Computed values

When Mo (Im-3m) (+0.75% biaxial strain in the (001) plane) is calculated with EAM (force field), the energy relative to the unstrained structure is 2.730 meV/atom and the average in-plane stress (tensile positive) is 3.703 GPa.
We ran DFT (r2SCAN) on HfGeSi₄N₈ (#6) and found that its volume per atom is 11.7 A^3/atom.